Simulation summary

Calculations on Ir4Zn5(110) (No. 139) (22.5 Å thin film) with GGA-PBEsol yield a γ_surf of 2.54 J/m2.

Calculations on Pb substituting for Ti in TiO2-II (Pbcn) (1 in 8) with mBEEF (remark: doubtful: it includes the strain energy of another functional's geometry) yield a substitution energy E_sub of 7.57 eV.

Calculations on a (100)-cut slab of Co3PtPd2 (slab thickness of about 11 Å, indexed in the ordered cell, Pd atoms nearest the surface replaced with Ir) with r²SCAN yield an electronic density of states near the Fermi level (within about 0.2 eV) of 0.868 states/eV per atom, a spin polarisation of the electronic states near the Fermi level of -64.70 % and a highest spin magnetic moment among all atomic sites of 2.196 μ_B.

Calculations on In2GaAs2Sb (No. 119) with r2SCAN+rVV10+SOC yield a calculated energy band gap of 0.00 eV.

Calculations on Sb_Te in a sheet of ordered HfS1.5Te0.5 (1-in-6 replacement) with r²SCAN yield a substitution energy E_sub of 1.73 eV.

With HISS, we obtain for La3Ti2N6 (No. 139) a calculated energy band gap of 0.00 eV.

Calculations on vanadium incorporated on the Te sublattice in a sheet of Te2SeO7 (1-in-8 replacement) with HISS yield a calculated largest energy gap near the Fermi level of 4.118 eV, a calculated energy of the lowest unoccupied state relative to the highest occupied state of 4.118 eV, a M_tot per cell of 1 μ_B and a highest spin magnetic moment among all atomic sites of 0.794 μ_B.

With rev-vdW-DF2, we obtain for neutral Va_Ge in ordered BaSn0.5Ge0.5 (No. 11) (32-atom host supercell, chemical potentials taken from the elemental phases) (remark: doubtful: it includes the strain energy of another functional's geometry) a formation energy of 1.69 eV.

With HSE06, we obtain for the (001) surface of titanium orthosilicate (TiSiO4) (No. 113) (17.1 Å thin film) an E_vac − E_VBM of 5.92 eV.

With mBEEF, we obtain for P_As (site 3 of 4) in In2Ga2Al3As7 (No. 8) (1-in-14 replacement) (remark: doubtful: it includes the strain energy of another functional's geometry) a substitution energy E_sub of -0.12 eV.

Calculations on La4BiAsSe2 (No. 10) with GGA-PBEsol yield a compression modulus of 68 GPa.

Calculations on neutral Sb_Ga in GaAl3As2Sb2 (No. 115) (calculated in a cell of 32 atoms) with GGA-PBEsol (remark: doubtful) yield a M_tot per cell of 0.234 μ_B and a highest spin magnetic moment among all atomic sites of 0.022 μ_B.

Calculations on a (010) film of KLi2Sb (about 14 Å thick (on the ordered crystal's own axes)) with HSE06 yield an E_vac − E_VBM of 3.31 eV.

Calculations on In_Sn (next to 1 S, 3 Se and 2 Te) in Sn2SSe2Te (No. 44) (1-in-12 replacement) with r²SCAN yield a unit cell dimension a of 7.533 Å, a unit-cell parameter b of 8.120 Å, a lattice parameter c of 11.03 Å, an average distance from the impurity site to the 6 nearest atoms of 2.819 Å and a relative change in volume per atom of -0.189 %.

Calculations on AgInSn3(001) (No. 12) (11.6 Å thin film) with r²SCAN yield a γ_surf of 0.41 J/m2.

Calculations on a neutral Sb vacancy (site 1 of 5) in Ga8As3Sb5 (Pm) (32-atom cell) with GGA-PBEsol (remark: doubtful: a label or description may not fit the structure that was computed) yield an electronic density of states near the Fermi level (within about 0.4 eV) of 0.239 states/eV per atom.

Calculations on AuCu3-type TmIn3(111) (5.3 Å thin film) with GGA-PBEsol yield a mean nearest-neighbor separation of 3.056 Å, a height difference between the highest and lowest nuclei in the film of 2.798 Å and a shortest interatomic distance of 3.036 Å.

Calculations on the (001) surface of Sn2Si5 (C2/m) (9.2 Å film, hydrogen-capped) with LDA yield an E_vac − E_VBM of 4.68 eV.

Calculations on neutral Rh_Pt in ScRhPtZn (No. 216) (32-atom host supercell, chemical potentials taken from the elemental phases) with r²SCAN yield a formation energy of 0.15 eV.

With r2SCAN+SOC, we obtain for Ag_Nb in niobium monosulfide (NbS) (No. 164) (1-in-18 replacement) an electronic density of states near the Fermi level (within about 0.4 eV) of 0.542 states/eV per atom.

With optB88-vdW, we obtain for neutral Va_Nb in a sheet of NbMoSe4 (36-atom host supercell, chemical potentials taken from the elemental phases) (remark: doubtful: it includes the strain energy of another functional's geometry) a formation energy of 5.28 eV.

Calculations on a neutral Te vacancy in Rb5NaO2Te (P4/mmm) (36-atom cell) with HSE06 yield a calculated largest energy gap near the Fermi level of 0.830 eV, a M_tot per cell of 0.000 μ_B and a highest spin magnetic moment among all atomic sites of 0.000 μ_B.

With PET-MAD-S 1.6 (machine-learned potential), we obtain for neutral H_i in Ni6In2N (No. 123) (36-atom host supercell, chemical potentials taken from the elemental phases) a formation energy of -0.31 eV.

Calculations on the (100) surface of Mg2CdSe2Te (Cmc21) (13.0 Å film) with HLE16 yield a calculated energy band gap of 3.12 eV.